Simulation summary

tetragonal Cs2BaSrTe2F2 (space group P4mm) by DFT-r2SCAN (remark: doubtful: the cell and its end members may not have kept one structure) -> mixing enthalpy with respect to P4/nmm CsBaTeF and P4/nmm CsSrTeF 4.898 meV atom⁻¹